Calculated properties

Crystal & Symmetry & Method & Result \\
\hline
AlGaO$_3$ & R32, No. 155 & r2SCAN meta-GGA & rms displacement at 298 K (Ga, c) 0.060 Å; rms displacement at 298 K (Ga, perpendicular to c) 0.055 Å; rms displacement at 298 K (Al, c) 0.058 Å; rms displacement at 298 K (Al, perpendicular to c) 0.056 Å; rms displacement at 298 K (O, c) 0.064 Å; rms displacement at 298 K (O, perpendicular to c) 0.059 Å \\
ZnCoPdO4 & Imma & r2SCAN+U & rms displacement at 298 K (Pd, a) 0.058 Å; rms displacement at 298 K (Pd, b) 0.052 Å; rms displacement at 298 K (Pd, c) 0.056 Å; rms displacement at 298 K (O, a) 0.077 Å; rms displacement at 298 K (O, b) 0.071 Å; rms displacement at 298 K (O, c) 0.075 Å \\
TbKS$_2$ & R$\bar{3}$m, No. 166 & r2SCAN+rVV10 & rms displacement at 298 K (K, c) 0.107 Å; rms displacement at 298 K (K, perpendicular to c) 0.122 Å; rms displacement at 298 K (Tb, c) 0.094 Å; rms displacement at 298 K (Tb, perpendicular to c) 0.080 Å; rms displacement at 298 K (S, c) 0.092 Å; rms displacement at 298 K (S, perpendicular to c) 0.089 Å \\
AgNa$_2$P$_2$O$_7$ & C2/c, No. 15 & r2SCAN meta-GGA & rms displacement at 298 K (Na, a) 0.127 Å; rms displacement at 298 K (Na, b) 0.111 Å; rms displacement at 298 K (Na, c) 0.118 Å; rms displacement at 298 K (Ag, a) 0.104 Å; rms displacement at 298 K (Ag, b) 0.119 Å; rms displacement at 298 K (Ag, c) 0.117 Å \\
NaNi(SO$_4$)F·2H$_2$O & P2$_1$/m, No. 11 & r2SCAN+U & rms displacement at 298 K (H, a) 0.187 Å; rms displacement at 298 K (H, b) 0.172 Å; rms displacement at 298 K (H, c) 0.163 Å; rms displacement at 298 K (S, a) 0.089 Å; rms displacement at 298 K (S, b) 0.093 Å; rms displacement at 298 K (S, c) 0.081 Å \\
W$_2$BiKO$_8$ & C2/c, No. 15 & r2SCAN meta-GGA & rms displacement at 298 K (K, a) 0.149 Å; rms displacement at 298 K (K, b) 0.138 Å; rms displacement at 298 K (K, c) 0.142 Å; rms displacement at 298 K (Bi, a) 0.099 Å; rms displacement at 298 K (Bi, b) 0.081 Å; rms displacement at 298 K (Bi, c) 0.086 Å \\
SrSiO3 & P-1 & r2SCAN meta-GGA & rms displacement at 298 K (Sr, a) 0.097 Å; rms displacement at 298 K (Sr, b) 0.094 Å; rms displacement at 298 K (Sr, c) 0.087 Å; rms displacement at 298 K (Si, a) 0.079 Å; rms displacement at 298 K (Si, b) 0.079 Å; rms displacement at 298 K (Si, c) 0.074 Å \\
CuYCaTe$_3$ & P2$_1$/m, No. 11 & r2SCAN+rVV10 & rms displacement at 298 K (Cu, a) 0.154 Å; rms displacement at 298 K (Cu, b) 0.148 Å; rms displacement at 298 K (Cu, c) 0.138 Å; rms displacement at 298 K (Te, a) 0.113 Å; rms displacement at 298 K (Te, b) 0.099 Å; rms displacement at 298 K (Te, c) 0.109 Å \\
YInP$_2$O$_8$ & I$\bar{4}$m2, No. 119 & r2SCAN meta-GGA & rms displacement at 298 K (Y, c) 0.053 Å; rms displacement at 298 K (Y, perpendicular to c) 0.065 Å; rms displacement at 298 K (In, c) 0.058 Å; rms displacement at 298 K (In, perpendicular to c) 0.072 Å; rms displacement at 298 K (P, c) 0.051 Å; rms displacement at 298 K (P, perpendicular to c) 0.066 Å \\
ZnCdMg$_2$Se$_4$ & I$\bar{4}$2m, No. 121 & r2SCAN+rVV10 & rms displacement at 298 K (Se, c) 0.112 Å; rms displacement at 298 K (Se, perpendicular to c) 0.112 Å \\
Ag3NbTe2S2 & Cmm2 & r2SCAN+rVV10 & rms displacement at 298 K (Te, a) 0.120 Å; rms displacement at 298 K (Te, b) 0.150 Å; rms displacement at 298 K (Te, c) 0.146 Å; rms displacement at 298 K (S, a) 0.144 Å; rms displacement at 298 K (S, b) 0.122 Å; rms displacement at 298 K (S, c) 0.137 Å \\
TiRhCa$_2$O$_6$ & P2$_1$/c, No. 14 & r2SCAN meta-GGA & rms displacement at 298 K (Ti, a) 0.065 Å; rms displacement at 298 K (Ti, b) 0.064 Å; rms displacement at 298 K (Ti, c) 0.063 Å; rms displacement at 298 K (O, a) 0.077 Å; rms displacement at 298 K (O, b) 0.079 Å; rms displacement at 298 K (O, c) 0.078 Å \\
monoclinic Gd$_2$O$_3$ & - & r2SCAN meta-GGA & rms displacement at 298 K (Gd, a) 0.077 Å; rms displacement at 298 K (Gd, b) 0.065 Å; rms displacement at 298 K (Gd, c) 0.073 Å; rms displacement at 298 K (O, a) 0.098 Å; rms displacement at 298 K (O, b) 0.082 Å; rms displacement at 298 K (O, c) 0.088 Å \\
cryolite-type YNa$_3$Cl$_6$ & - & r2SCAN+rVV10 & rms displacement at 298 K (Na, a) 0.184 Å; rms displacement at 298 K (Na, b) 0.155 Å; rms displacement at 298 K (Na, c) 0.222 Å; rms displacement at 298 K (Y, a) 0.130 Å; rms displacement at 298 K (Y, b) 0.120 Å; rms displacement at 298 K (Y, c) 0.131 Å \\
Ga$_5$W$_2$ & P4/mbm, No. 127 & r2SCAN meta-GGA & rms displacement at 298 K (W, c) 0.065 Å; rms displacement at 298 K (W, perpendicular to c) 0.060 Å; rms displacement at 298 K (Ga, c) 0.081 Å; rms displacement at 298 K (Ga, perpendicular to c) 0.090 Å \\
C$_4$H$_6$CdO$_2$S$_4$ & C2/c, No. 15 & r2SCAN+rVV10 & rms displacement at 298 K (Cd, a) 0.153 Å; rms displacement at 298 K (Cd, b) 0.151 Å; rms displacement at 298 K (Cd, c) 0.178 Å; rms displacement at 298 K (H, a) 0.228 Å; rms displacement at 298 K (H, b) 0.267 Å; rms displacement at 298 K (H, c) 0.212 Å \\
SnLa$_2$O$_2$S$_3$ & Pnma, No. 62 & r2SCAN meta-GGA & rms displacement at 298 K (La, a) 0.074 Å; rms displacement at 298 K (La, b) 0.086 Å; rms displacement at 298 K (La, c) 0.073 Å; rms displacement at 298 K (Sn, a) 0.096 Å; rms displacement at 298 K (Sn, b) 0.082 Å; rms displacement at 298 K (Sn, c) 0.104 Å \\
ortho-II Cu$_6$Y$_2$Ba$_4$O$_{13}$ & - & r2SCAN meta-GGA & rms displacement at 298 K (Ba, a) 0.079 Å; rms displacement at 298 K (Ba, b) 0.082 Å; rms displacement at 298 K (Ba, c) 0.086 Å; rms displacement at 298 K (Y, a) 0.067 Å; rms displacement at 298 K (Y, b) 0.066 Å; rms displacement at 298 K (Y, c) 0.075 Å \\
HfSr$_2$O$_4$ & P4$_2$/ncm, No. 138 & r2SCAN meta-GGA & rms displacement at 298 K (Sr, c) 0.072 Å; rms displacement at 298 K (Sr, perpendicular to c) 0.093 Å; rms displacement at 298 K (Hf, c) 0.070 Å; rms displacement at 298 K (Hf, perpendicular to c) 0.055 Å; rms displacement at 298 K (O, c) 0.096 Å; rms displacement at 298 K (O, perpendicular to c) 0.105 Å \\
MgPtSi & Pnma & r2SCAN meta-GGA & rms displacement at 298 K (Mg, a) 0.101 Å; rms displacement at 298 K (Mg, b) 0.102 Å; rms displacement at 298 K (Mg, c) 0.098 Å; rms displacement at 298 K (Pt, a) 0.100 Å; rms displacement at 298 K (Pt, b) 0.086 Å; rms displacement at 298 K (Pt, c) 0.082 Å \\
NaSmCoWO6 & P21 & r2SCAN+U & rms displacement at 298 K (Co, a) 0.069 Å; rms displacement at 298 K (Co, b) 0.071 Å; rms displacement at 298 K (Co, c) 0.068 Å; rms displacement at 298 K (W, a) 0.059 Å; rms displacement at 298 K (W, b) 0.059 Å; rms displacement at 298 K (W, c) 0.058 Å \\
Pd$_4$Ti$_2$HfSb$_4$ & I$\bar{4}$2m, No. 121 & r2SCAN meta-GGA & rms displacement at 298 K (Hf, c) 0.070 Å; rms displacement at 298 K (Hf, perpendicular to c) 0.070 Å; rms displacement at 298 K (Ti, c) 0.078 Å; rms displacement at 298 K (Ti, perpendicular to c) 0.077 Å; rms displacement at 298 K (Pd, c) 0.080 Å; rms displacement at 298 K (Pd, perpendicular to c) 0.079 Å \\
TaAgS$_3$ & Cmcm, No. 63 & r2SCAN meta-GGA & rms displacement at 298 K (Ag, a) 0.250 Å; rms displacement at 298 K (Ag, b) 0.152 Å; rms displacement at 298 K (Ag, c) 0.150 Å; rms displacement at 298 K (Ta, a) 0.065 Å; rms displacement at 298 K (Ta, b) 0.074 Å; rms displacement at 298 K (Ta, c) 0.058 Å \\
NiK$_2$O$_2$ & I4/mmm, No. 139 & r2SCAN+U & rms displacement at 298 K (K, c) 0.130 Å; rms displacement at 298 K (K, perpendicular to c) 0.130 Å; rms displacement at 298 K (Ni, c) 0.112 Å; rms displacement at 298 K (Ni, perpendicular to c) 0.124 Å; rms displacement at 298 K (O, c) 0.115 Å; rms displacement at 298 K (O, perpendicular to c) 0.143 Å \\
weberite-type TaY$_3$O$_7$ & C222$_1$, No. 20 & r2SCAN meta-GGA & rms displacement at 298 K (O, a) 0.102 Å; rms displacement at 298 K (O, b) 0.086 Å; rms displacement at 298 K (O, c) 0.080 Å \\
ternesite (Ca$_5$Si$_2$O$_{12}$S) & - & r2SCAN meta-GGA & rms displacement at 298 K (S, a) 0.144 Å; rms displacement at 298 K (S, b) 0.072 Å; rms displacement at 298 K (S, c) 0.076 Å; rms displacement at 298 K (O, a) 0.130 Å; rms displacement at 298 K (O, b) 0.100 Å; rms displacement at 298 K (O, c) 0.102 Å \\
Ba$_6$N$_3$HCl$_2$ & P$\bar{3}$m1, No. 164 & r2SCAN+rVV10 & rms displacement at 298 K (Cl, c) 0.113 Å; rms displacement at 298 K (Cl, perpendicular to c) 0.135 Å \\
Cu2HgSiTe2Se2 & C2 & r2SCAN+rVV10 & rms displacement at 298 K (Cu, a) 0.141 Å; rms displacement at 298 K (Cu, b) 0.135 Å; rms displacement at 298 K (Cu, c) 0.133 Å; rms displacement at 298 K (Hg, a) 0.149 Å; rms displacement at 298 K (Hg, b) 0.149 Å; rms displacement at 298 K (Hg, c) 0.155 Å \\
Cr$_2$MnNiO$_6$ & R3, No. 146 & r2SCAN+U & rms displacement at 298 K (Ni, c) 0.063 Å; rms displacement at 298 K (Ni, perpendicular to c) 0.059 Å; rms displacement at 298 K (Mn, c) 0.051 Å; rms displacement at 298 K (Mn, perpendicular to c) 0.050 Å; rms displacement at 298 K (Cr, c) 0.053 Å; rms displacement at 298 K (Cr, perpendicular to c) 0.052 Å \\
double perovskite Ca$_2$NaIO$_6$ & - & r2SCAN meta-GGA & rms displacement at 298 K (Na, a) 0.098 Å; rms displacement at 298 K (Na, b) 0.091 Å; rms displacement at 298 K (Na, c) 0.092 Å; rms displacement at 298 K (Ca, a) 0.087 Å; rms displacement at 298 K (Ca, b) 0.081 Å; rms displacement at 298 K (Ca, c) 0.094 Å \\
NiP$_2$O$_6$ & C2/c, No. 15 & r2SCAN+U & rms displacement at 298 K (Ni, a) 0.067 Å; rms displacement at 298 K (Ni, b) 0.072 Å; rms displacement at 298 K (Ni, c) 0.071 Å; rms displacement at 298 K (P, a) 0.064 Å; rms displacement at 298 K (P, b) 0.071 Å; rms displacement at 298 K (P, c) 0.060 Å \\
RuMgAgF$_6$ & P$\bar{3}$1c, No. 163 & r2SCAN meta-GGA & rms displacement at 298 K (Ag, c) 0.109 Å; rms displacement at 298 K (Ag, perpendicular to c) 0.131 Å; rms displacement at 298 K (Mg, c) 0.137 Å; rms displacement at 298 K (Mg, perpendicular to c) 0.102 Å; rms displacement at 298 K (Ru, c) 0.121 Å; rms displacement at 298 K (Ru, perpendicular to c) 0.095 Å \\